First-principles data

When GaAl2As2Sb (Imm2) is calculated with PET-OMat-S (machine-learned potential), the Debye characteristic temperature from elastic data is 322.9 K.
When AgGeSiP3 (P1, no. 1) is calculated with DFT-r2SCAN, the Debye characteristic temperature from elastic data is 386.7 K.
When CoPd4Pt4 (Cm) is calculated with PET-OMat-S (machine-learned potential), the Debye characteristic temperature from elastic data is 268.4 K.
We ran MACE-MPA-0 (machine-learned potential) on NaLiPdZnO4 (P2/m, no. 10) and found that its Debye characteristic temperature from elastic data is 411.8 K.
We ran EAM (force field) on ordered NiZr0.875Ti0.125 (I4/mmm, no. 139) and found that its Debye characteristic temperature from elastic data is 343.5 K.
We ran DFT-PBEsol on ZrRh (Cmcm, no. 63) and found that its Debye characteristic temperature from elastic data is 312.0 K. Measurements on ZrRh (phase not stated) find a Debye temperature of 300 K (calorimetric).
When W2Mo8Cr (C2/m) is calculated with DFT-PBEsol, the Debye characteristic temperature from elastic data is 440.5 K.
When BaCaIrZn6 (P3m1, no. 156) is calculated with PET-OMat-S (machine-learned potential), the Debye characteristic temperature from elastic data is 203.1 K.
We ran DFT-PBEsol on CdSnZnO3 (P21/m, no. 11) and found that its Debye characteristic temperature from elastic data is 279.3 K.
We ran MACE-MPA-0 (machine-learned potential) on hafnium germanate (P4/nbm, no. 125) and found that its Debye characteristic temperature from elastic data is 470.6 K.
When LiAgScAlSe4 (I-4, no. 82) is calculated with PET-OMAD-S (machine-learned potential), the Debye characteristic temperature from elastic data is 191.1 K.
When ordered Mg0.5Hg0.25Zn0.25S (I-42m, no. 121) is calculated with DFT-PBEsol, the Debye characteristic temperature from elastic data is 265.2 K.